First-principles data

At the LDA level, AgCuPS4 [I-4] (-4.5% biaxial strain in the (001) plane) shows a cell volume per atom of 20 Å³/atom.

At the r²SCAN level, Ca₅SSe₄ [Immm] shows a S-wave velocity of the polycrystalline material of 3.237 km s⁻¹ and an elastic Debye temperature θD of 361.6 K.

At the HSE12s level, PbSnSeTe [Amm2] (under biaxial strain of -1% in the (010) plane) shows a computed Eg of 0.3 eV.

At the GGA-PBEsol level, TiAg2Au [I4/mmm] shows a cell volume per atom of 16 Å³/atom.

At the r²SCAN level, LaZnAl2Ge [Fmm2] shows a lattice parameter along the a axis of 6.021 Å, a unit-cell parameter b of 6.026 Å, a lattice constant c of 10.98 Å, a density ρ of 5.516 g/cm³, a ⟨dNN⟩ of 2.662 Å and an average distance between Ge and its 5 nearest neighbours of 2.639 Å.

At the r²SCAN level, SrMg3Ga [Cmcm] (remark: doubtful: the cell and its end members may not have kept one structure) shows a ΔH_mix relative to SrGa₄ (I4/mmm) and SrMg₄ (I4/mmm) of -73.25 meV per atom.

At the TPSS level, TiNi₂ [Fd3̄m] shows a computed Eg of 0.0 eV.

At the GGA-PBEsol level, Ba2YO3F [P4/nmm] shows a hole effective mass mh* harmonically averaged over directions of 1.170 m_e.